HSE06 gives the Ta7Mo(100) surface (I4/mmm, No. 139) (11.5 Å thick film) an electronic DOS in a window of about ±0.2 eV centered on the Fermi energy of 0.928 states/eV per atom.
vdW-DF2 predicts that a (110) film of Sr2Ni3 (about 9 Å thick, with Ba for the outermost Sr) has an electronic DOS in a window of about ±0.2 eV centered on the Fermi energy of 0.870 states/eV per atom.
optB88-vdW gives the BaLa2Zn3(110) surface (P4/mmm, No. 123) (10.7 Å thick film) (remark: doubtful) an electronic DOS in a window of about ±0.2 eV centered on the Fermi energy of 0.870 states/eV per atom.
PBEsol+D3 gives the (100) surface of AuAg2 (Immm) (10.0 Å film) (remark: doubtful) an electronic DOS in a window of about ±0.2 eV centered on the Fermi energy of 0.260 states/eV per atom.
WC predicts that LaCrAs2 (R-3m, No. 166) has an electronic DOS in a window of about ±0.2 eV centered on the Fermi energy of 0.165 states/eV per atom, a ⟨vF⟩ of 5.404 10⁵ m/s, a spin polarization near the Fermi level of 1.11 % and a largest local spin magnetic moment μ_spin of 3.261 μB.
LDA predicts that a film, in (110) orientation, of YScAuAg (about 10 Å thick, with copper in place of the outermost silver) has an electronic DOS in a window of about ±0.2 eV centered on the Fermi energy of 0.881 states/eV per atom.
r2SCAN predicts that a film, in (110) orientation, of Nb4W3Mo4 (thickness: approx. 9 Å, indexing: ordered cell, substitution: Ta for outermost W) has an electronic DOS in a window of about ±0.2 eV centered on the Fermi energy of 0.728 states/eV per atom.
r²SCAN+rVV10 gives the Sn3TeSe3(100) surface (P2_1/m, No. 11) (8.8 Å thick film) an electronic DOS in a window of about ±0.2 eV centered on the Fermi energy of 0.298 states/eV per atom.